{"compound": "amorphous In-Ga-Zn oxide (In:Ga:Zn = 3:2:1)", "system": "O atom (bonded to 2 In and 2 Ga; 2.96 Å from the defect) at an O vacancy holding one H (charge +1; as H on metal; the missing O was bonded to 1 In, 1 Ga and 1 Zn; nearest metals Ga at 1.7 Å, In at 2.0 Å, Zn at 3.2 Å, Ga at 3.2 Å and In at 3.7 Å)", "method": "r2SCAN meta-GGA", "remark": "not checked against measurements; a learned potential made the glass; includes a lasting rearrangement of the glass; without the cell's charged background, about 0.2 eV higher per unit of positive charge; with the core hole its sign may differ", "O 1s binding energy shift without final-state effects, relative to the O average in the defect-free film [eV]": -0.05, "O 1s BE shift (initial state only, same atom, defective minus pristine) [eV]": 0.08}
{"compound": "In-Zn-O in the amorphous phase (In:Zn at. ratio 1:5)", "system": "O atom (bonded to 4 Zn; 2.95 Å from the defect) at an O vacancy holding one H (charge +1; as H on metal; the missing O was bonded to 2 In and 2 Zn; nearest metals Zn at 1.9 Å, In at 2.2 Å, In at 2.4 Å, Zn at 2.7 Å and Zn at 3.6 Å)", "method": "r2SCAN meta-GGA", "remark": "not checked against measurements; a learned potential made the glass; without the cell's charged background, about 0.2 eV higher per unit of positive charge; with the core hole its sign may differ", "O 1s binding energy shift without final-state effects, relative to the O average in the defect-free film [eV]": 0.08, "O 1s BE shift (initial state only, same atom, defective minus pristine) [eV]": 0.05}
{"compound": "amorphous In-Ga-Zn oxide (In:Ga:Zn = 5:1:6)", "system": "O atom (neighbours Zn at 2.00 Å (which has 4 O), In at 2.09 Å (4 O), Zn at 2.11 Å (4 O), In at 2.30 Å (6 O); 2.69 Å from the defect) at an O vacancy (charge +2; the missing O was bonded to 2 In and 2 Zn; nearest metals Zn at 2.1 Å, In at 2.2 Å, In at 2.3 Å, Zn at 2.4 Å and Zn at 3.2 Å)", "method": "r2SCAN meta-GGA", "remark": "not checked against measurements; a learned potential made the glass; without the cell's charged background, about 0.2 eV higher per unit of positive charge; with the core hole its sign may differ", "O 1s binding energy shift without final-state effects, relative to the O average in the defect-free film [eV]": 0.66, "O 1s BE shift (initial state only, same atom, defective minus pristine) [eV]": 0.96}
{"compound": "In-Zn-O in the amorphous phase (In:Zn at. ratio 2:1)", "system": "O atom (bonded to 2 In and 1 Zn; 2.89 Å from the defect) at an O vacancy holding two H (charge +2; as one H on metal and a hydroxyl; the missing O was bonded to 4 In; nearest metals In at 1.9 Å, In at 2.4 Å, In at 2.5 Å, In at 2.9 Å and Zn at 3.5 Å)", "method": "r2SCAN meta-GGA", "remark": "not checked against measurements; a learned potential made the glass; without the cell's charged background, about 0.2 eV higher per unit of positive charge; with the core hole its sign may differ", "O 1s binding energy shift without final-state effects, relative to the O average in the defect-free film [eV]": 0.21, "O 1s BE shift (initial state only, same atom, defective minus pristine) [eV]": 0.18}
{"compound": "amorphous oxide with a metal composition of In:Ga:Zn = 5:1:3", "system": "O atom (bonded to 4 In; 2.83 Å from the defect) at interstitial H (charge -1; as a hydroxyl; nearest metals In at 2.5 Å, In at 2.5 Å, Zn at 2.5 Å, In at 2.6 Å and In at 2.7 Å)", "method": "r2SCAN meta-GGA", "remark": "not checked against measurements; a learned potential made the glass; it may ionize in a larger cell; metals trap two of the electrons, and in HSE06 such forms are almost never as stable as charge +1; includes a lasting rearrangement of the glass; without the cell's charged background, about 0.2 eV higher per unit of positive charge; with the core hole its sign may differ", "O 1s binding energy shift without final-state effects, relative to the O average in the defect-free film [eV]": 0.29, "O 1s BE shift (initial state only, same atom, defective minus pristine) [eV]": 0.24}
{"compound": "amorphous In-Ga-Zn oxide (In:Ga:Zn = 2:1:3)", "system": "O atom (neighbours Zn at 1.83 Å (which has 3 O), Zn at 1.96 Å (4 O), Zn at 2.02 Å (4 O), In at 2.40 Å (6 O); 2.82 Å from the defect) at an O vacancy (charge +2; the missing O was bonded to 1 Ga and 3 Zn; nearest metals Zn at 2.2 Å, Ga at 2.2 Å, Zn at 2.2 Å, Zn at 2.6 Å and Ga at 3.2 Å)", "method": "r2SCAN meta-GGA", "remark": "not checked against measurements; a learned potential made the glass; includes a lasting rearrangement of the glass; without the cell's charged background, about 0.2 eV higher per unit of positive charge; with the core hole its sign may differ", "O 1s binding energy shift without final-state effects, relative to the O average in the defect-free film [eV]": 0.80, "O 1s BE shift (initial state only, same atom, defective minus pristine) [eV]": 0.97}
{"compound": "In-Ga-O in the amorphous phase (In:Ga at. ratio 2:1)", "system": "O atom (bonded to 1 In and 2 Ga; 2.58 Å from the defect) at an O vacancy holding one H (charge +1; as H on metal; the missing O was bonded to 2 In and 2 Ga; nearest metals In at 1.9 Å, Ga at 2.0 Å, In at 2.1 Å, Ga at 2.9 Å and Ga at 3.6 Å)", "method": "r2SCAN meta-GGA", "remark": "not checked against measurements; a learned potential made the glass; includes a lasting rearrangement of the glass; without the cell's charged background, about 0.2 eV higher per unit of positive charge; with the core hole its sign may differ", "O 1s binding energy shift without final-state effects, relative to the O average in the defect-free film [eV]": -0.07, "O 1s BE shift (initial state only, same atom, defective minus pristine) [eV]": -0.23}
{"compound": "In-Zn-O in the amorphous phase (In:Zn at. ratio 1:3)", "system": "O atom (bonded to 1 In and 3 Zn; 2.73 Å from the defect) at two interstitial H from a split H2 (charge 0; as one H on metal and a hydroxyl; the metals nearest to either H are Zn at 1.6 Å, Zn at 1.7 Å, Zn at 2.5 Å, Zn at 2.5 Å and In at 2.7 Å)", "method": "r2SCAN meta-GGA", "remark": "not checked against measurements; a learned potential made the glass; includes a lasting rearrangement of the glass; with the core hole its sign may differ", "O 1s binding energy shift without final-state effects, relative to the O average in the defect-free film [eV]": 0.12, "O 1s BE shift (initial state only, same atom, defective minus pristine) [eV]": 0.00}
{"compound": "amorphous Ga-Zn oxide (Ga:Zn = 2:1)", "system": "O atom (bonded to 2 Ga and 1 Zn; 3.83 Å from the defect) at interstitial H (charge -1; as a hydroxyl; nearest metals Ga at 2.4 Å, Ga at 2.6 Å, Ga at 2.9 Å, Zn at 3.0 Å and Ga at 3.1 Å)", "method": "r2SCAN meta-GGA", "remark": "not checked against measurements; a learned potential made the glass; metals trap two of the electrons; without the cell's charged background, about 0.2 eV higher per unit of positive charge; with the core hole its sign may differ", "O 1s binding energy shift without final-state effects, relative to the O average in the defect-free film [eV]": 0.56, "O 1s BE shift (initial state only, same atom, defective minus pristine) [eV]": 0.04}
{"compound": "amorphous oxide with a metal composition of In:Ga:Zn = 1:2:1", "system": "O atom (bonded to 1 In and 2 Ga; 2.73 Å from the defect) at interstitial H (charge -1; as a hydroxyl; nearest metals Ga at 2.4 Å, Zn at 2.6 Å, In at 3.0 Å, Ga at 3.1 Å and Ga at 3.5 Å)", "method": "r2SCAN meta-GGA", "remark": "not checked against measurements; a learned potential made the glass; it may ionize in a larger cell; metals trap two of the electrons, and in HSE06 such forms are almost never as stable as charge +1; without the cell's charged background, about 0.2 eV higher per unit of positive charge; with the core hole its sign may differ", "O 1s binding energy shift without final-state effects, relative to the O average in the defect-free film [eV]": 0.07, "O 1s BE shift (initial state only, same atom, defective minus pristine) [eV]": 0.15}
{"compound": "Ga-Zn-O in the amorphous phase (Ga:Zn at. ratio 1:1)", "system": "O atom (bonded to 2 Ga and 2 Zn; 2.98 Å from the defect) at an O vacancy holding one H (charge +1; as H on metal; the missing O was bonded to 2 Ga and 1 Zn; nearest metals Ga at 1.8 Å, Zn at 2.0 Å, Ga at 3.1 Å, Ga at 3.5 Å and Zn at 3.6 Å)", "method": "r2SCAN meta-GGA", "remark": "not checked against measurements; a learned potential made the glass; without the cell's charged background, about 0.2 eV higher per unit of positive charge; with the core hole its sign may differ", "O 1s binding energy shift without final-state effects, relative to the O average in the defect-free film [eV]": 0.13, "O 1s BE shift (initial state only, same atom, defective minus pristine) [eV]": 0.09}
{"compound": "In-Ga-O in the amorphous phase (In:Ga at. ratio 1:1)", "system": "O atom (bonded to 3 Ga; 2.91 Å from the defect) at interstitial H (charge -1; as a hydroxyl; nearest metals Ga at 2.3 Å, Ga at 2.6 Å, In at 2.6 Å, Ga at 2.7 Å and In at 2.7 Å)", "method": "r2SCAN meta-GGA", "remark": "not checked against measurements; a learned potential made the glass; metals trap two of the electrons, and in HSE06 such forms are almost never as stable as charge +1; includes a lasting rearrangement of the glass; without the cell's charged background, about 0.2 eV higher per unit of positive charge; with the core hole its sign may differ", "O 1s binding energy shift without final-state effects, relative to the O average in the defect-free film [eV]": 0.45, "O 1s BE shift (initial state only, same atom, defective minus pristine) [eV]": 0.69}
{"compound": "amorphous oxide with a metal composition of In:Ga:Zn = 4:1:1", "system": "O atom (bonded to 2 In and 1 Ga; 3.06 Å from the defect) at an O vacancy with one H 3.7 Å away (charge -1; as H on metal; the missing O was bonded to 4 In; the metals nearest to the vacant site are Ga at 1.7 Å, In at 1.7 Å, In at 1.8 Å, In at 3.2 Å and Zn at 3.6 Å)", "method": "r2SCAN meta-GGA", "remark": "not checked against measurements; a learned potential made the glass; it may ionize in a larger cell; metals trap two of the electrons, and in HSE06 such forms are almost never as stable as charge +1; without the cell's charged background, about 0.2 eV higher per unit of positive charge; with the core hole its sign may differ", "O 1s binding energy shift without final-state effects, relative to the O average in the defect-free film [eV]": -0.26, "O 1s BE shift (initial state only, same atom, defective minus pristine) [eV]": -0.24}
{"compound": "amorphous In-Ga-Zn oxide (In:Ga:Zn = 1:4:1)", "system": "O atom (bonded to 2 Ga and 1 Zn; 3.71 Å from the defect) at interstitial H (charge +1; as a hydroxyl; nearest metals Ga at 2.4 Å, Ga at 2.4 Å, Ga at 2.8 Å, Zn at 3.0 Å and Ga at 3.1 Å)", "method": "r2SCAN meta-GGA", "remark": "not checked against measurements; a learned potential made the glass; without the cell's charged background, about 0.2 eV higher per unit of positive charge; with the core hole its sign may differ", "O 1s binding energy shift without final-state effects, relative to the O average in the defect-free film [eV]": 0.38, "O 1s BE shift (initial state only, same atom, defective minus pristine) [eV]": 0.03}
{"compound": "amorphous In-Ga oxide (In:Ga = 1:2)", "system": "O atom (bonded to 4 Ga; 2.68 Å from the defect) at interstitial H (charge -1; as H on metal; nearest metals Ga at 1.6 Å, Ga at 1.8 Å, Ga at 2.9 Å, Ga at 3.1 Å and In at 3.2 Å)", "method": "r2SCAN meta-GGA", "remark": "not checked against measurements; a learned potential made the glass; usually not the lowest form at this charge; includes a lasting rearrangement of the glass; without the cell's charged background, about 0.2 eV higher per unit of positive charge; with the core hole its sign may differ", "O 1s binding energy shift without final-state effects, relative to the O average in the defect-free film [eV]": -0.41, "O 1s BE shift (initial state only, same atom, defective minus pristine) [eV]": -0.14}
{"compound": "In-Zn-O in the amorphous phase (In:Zn at. ratio 5:1)", "system": "O atom (bonded to 4 In; 3.07 Å from the defect) at an O vacancy (charge +2; the missing O was bonded to 3 In; nearest metals In at 2.1 Å, In at 2.1 Å, In at 2.7 Å, Zn at 3.0 Å and In at 3.8 Å)", "method": "r2SCAN meta-GGA", "remark": "not checked against measurements; a learned potential made the glass; without the cell's charged background, about 0.2 eV higher per unit of positive charge; with the core hole its sign may differ", "O 1s binding energy shift without final-state effects, relative to the O average in the defect-free film [eV]": 0.38, "O 1s BE shift (initial state only, same atom, defective minus pristine) [eV]": 0.23}